Calculations on Cu4Sn2SeSTe4 (space group Cm) with DFT-r2SCAN yield a formation energy from the elements of -0.23 eV per atom. With MS2, we obtain for Mg$_{2}$TiHg (space group No. 123) a formation energy from the elements of -0.08 eV per atom. With DFT-HSE06, we obtain for C$_{5}$H$_{12}$Te$_{4}$ (space group No. 82) (remark: doubtful: it includes the strain energy of another functional's geometry) a formation energy from the elements of 0.06 eV per atom. Calculations on Zn4AlGaO7 (space group P63/mmc) with DFT-r2SCAN yield a formation energy from the elements of -2.00 eV per atom. Calculations on B2 VRu (space group Pm-3m) with DFT-PBEsol yield a formation energy from the elements of -0.22 eV per atom. Calculations on NaHTe (space group P21/m) with DFT-PBEsol yield a formation energy from the elements of -0.37 eV per atom. Calculations on chromium gallium carbide MAX phase (space group No. 194) with RPA@r2SCAN yield a formation energy from the elements of -0.18 eV per atom. With DFT-r2SCAN, we obtain for Mn$_{4}$FePtCo$_{4}$ (space group No. 99) a formation energy from the elements of -0.13 eV per atom. With DFT-r2SCAN, we obtain for Hf$_{6}$Zn$_{4}$CdSi (space group No. 65) a formation energy from the elements of -0.21 eV per atom. With PET-OMat-S (machine-learned potential), we obtain for Cd$_{4}$La$_{3}$LuPd$_{8}$ (space group No. 166) a formation energy from the elements of -0.68 eV per atom. With DFT-r2SCAN, we obtain for VPb$_{2}$ (space group No. 180) (remark: not the ground state) a formation energy from the elements of 0.41 eV per atom. Calculations on YFeB (space group No. 129) with DFT-PBEsol yield a formation energy from the elements of -0.42 eV per atom. Calculations on Rb2ReCl6 (space group Fm-3m) with DFT (LDA) (remark: doubtful: it includes the strain energy of another functional's geometry) yield a formation energy from the elements of -1.48 eV per atom. With MACE-MPA-0 (machine-learned potential), we obtain for MgErIr$_{4}$ (space group No. 216) a formation energy from the elements of -0.54 eV per atom. With DFT (LDA), we obtain for Fe$_{6}$In$_{2}$N (space group No. 123) (remark: doubtful: it includes the strain energy of another functional's geometry) a formation energy from the elements of -0.05 eV per atom. With vdW-DF2, we obtain for Hg3PbTe4 (space group Pm-3m) a formation energy from the elements of -0.11 eV per atom.